Calculated properties

Q: What does RPBE + transition-state theory with r2SCAN vibrations give for Al3Pd2 (P-3m1) (0.2 at.% Pd-rich) (remark: the same calculation in r2SCAN missed its lab check on diffusion in compounds; a lower path may exist)?
A: The Arrhenius activation energy at 300 °C of the net-transport (not tracer) diffusivity of Al (in the basal plane) is 1.63 eV, the log10 of the net-transport (not tracer) diffusivity of Al in cm²/s at 100 °C (in the basal plane) is -20.8, the log10 of the net-transport (not tracer) diffusivity of Al in cm²/s at 300 °C (in the basal plane) is -13.1 and the log10 of the net-transport (not tracer) diffusivity of Al in cm²/s at 400 °C (in the basal plane) is -11.0.

Task: estimate the transition-state theory on rev-vdW-DF2//r2SCAN+rVV10 (no better than guessing on published processes) result for the initial uptake of RuO4 after the inhibitor trimethoxy(phenyl)silane (100 Pa; a full layer wherever it stays) on bare TiN(100) versus amorphous Si3N4 with 4.3 NH2 and 4.3 NH per nm² (precursor at 10 Pa) (remark: this method missed its lab check on sticking probabilities; first steps on ideal surfaces, not a film's selectivity; one patch of a glass that a learned potential made; the limits are for a further step that takes 1 s or no time; the slab has a lower form; this approach missed its lab check on selectivity; uptake on TiN(100) may be too high).
Answer: lower limit of log10 of the uptake rate on TiN(100) over that on Si3N4 (350 °C) 7.8 and upper limit of log10 of the uptake rate on TiN(100) over that on Si3N4 (350 °C) 10.1

Task: estimate the rev-vdW-DF2 result for the bond scission of adsorbed SiH3N(CH3)2 that gives SiH2N(CH3)2* and H* on tungsten (110) (remark: it probably has a faster way to split).
Answer: Si-H distance in the transition state (breaking bond) 2.05 Å, magnitude of the transition state's imaginary frequency (rigid slab) 541 cm-1, net Bader charge on the adsorbate in the transition state -0.65 e and zero-point correction to the forward barrier -0.05 eV

Task: estimate the r2SCAN-D4//ωB97X-D3(BJ) result for gaseous SeBr3 (name: selenium tribromide) (remark: not checked against measurements).
Answer: vertical ionization energy 8.82 eV, adiabatic ionization energy 8.06 eV, vertical electron affinity 2.85 eV, adiabatic electron affinity 3.72 eV and anion vertical detachment energy 3.85 eV

Q: What does transition-state theory on rev-vdW-DF2//r2SCAN+rVV10 give for the reaction [C4H9S]* + CoCp2 → C5H5* + [C4H9S]Co(C5H5) (CoCp2 = bis(cyclopentadienyl)cobalt) at a full inhibitor layer of butanethiol (bound by BuSH → C4H9S* + ½ H2; 6.1 per nm²) on bare Cu(111) (1.48 nm² cell, gas at 10 Pa) (remark: not checked against measurements; an inhibitor lifts off the surface, over an unknown barrier; from a constrained structure, not a true saddle; with estimated vibrations)?
A: The log10 of the rate constant of the reaction from the adsorbed state in s⁻¹ (250 °C) is -28.6.

Task: estimate the DFT (r2SCAN) result for titanium mononitride (Fm-3m) (compressive loading in the [100] direction, uniaxial stress state).
Answer: true compressive stress (at 12% compressive strain) 135.6 GPa

Task: estimate the HSE06 ΔSCF result for an O atom (bonded to 2 Al at 1.87 to 1.93 Å, 1 Zr at 2.20 Å and 1 Hf at 2.22 Å; 0.4 Å into the orthorhombic Hf0.5Zr0.5O2 from the interface) in a stack of Hf0.5Zr0.5O2 (orthorhombic, (100) orientation) on Al2O3 (amorphous) (remark: atoms' shifts narrowly missed their lab check; one small model of the interface; the alloy is an ordered stand-in).
Answer: core-level O 1s binding-energy shift (relative to the mean line inside the orthorhombic Hf0.5Zr0.5O2) 0.51 eV

Q: What does transition-state theory on r2SCAN+rVV10 give for the reaction [C2H3O2]* + HfI4 → I* + [C2H3O2]HfI3 at a full inhibitor layer of acetic acid (bound by AcOH + NH2* → C2H3O2* + NH3; 4.3 per nm²), less one molecule per cell, on non-crystalline Si3N4 with 4.3 surface NH2 and 4.3 surface NH per square nanometer (1.16 nm² supercell, gas pressure 10 Pa) (remark: not checked against measurements; its edge-sharing tetrahedra may be unusually reactive; one patch of a glass that a learned potential made; the slab has a lower form; with estimated vibrations)?
A: The log10 of the net rate per site in s⁻¹, ignoring competing reactions (150 °C) is -18.2, the log10 of the net rate per site in s⁻¹, ignoring competing reactions (250 °C) is -12.2 and the log10 of the net rate per site in s⁻¹, ignoring competing reactions (350 °C) is -8.3.